Calculated properties

a Cs2F4Hg(001) slab (I4/mmm, no. 139) (slab thickness = 14.2 Å) was studied in HSE06, where its calculated E_g equals 3.9 eV.
Within DD-r2SCANH, a neutral nitrogen interstitial in AlGa5N6 (C222, no. 21) (periodic cell with 24 atoms) (remark: doubtful) is found to have a calculated widest band gap in the vicinity of the Fermi level of 2.665 eV.
A neutral gallium vacancy in GaPtSr (P-6m2, no. 187) (periodic cell with 24 atoms) was studied in TASK, where its average DOS within approximately ±0.4 eV of the Fermi level equals 0.524 states/eV per atom.
Within HSE06, a substitutional zinc impurity at the aluminum site in AlGaInSb3 (Amm2, no. 38) (1/4 substitution) is found to have a substitution energy E_sub of 0.1 eV.
F6PdTa (C2/m, no. 12) was studied in PBEsol+DMFT, where its maximum dynamically screened moment of a d shell in the paramagnetic state equals 0.958 μB and its largest instantaneous d-shell moment m_inst equals 1.000 μB.
The (010) surface of AgIn2Te3I (Cm) (11.1 Å film) was studied in r²SCAN, where its surface energy γ equals 0.3 J/m^2.
Within r²SCAN, a substitutional tin impurity at the nitrogen site in Ag3NO3Se (R3c, no. 161) (1/4 substitution) is found to have a substitution energy E_sub of -0.3 eV.
Within PBEsol, a substitutional arsenic impurity at the tin site in SnZr3 (Pm-3m, no. 221) (1/8 substitution) is found to have a substitution energy E_sub of -0.2 eV.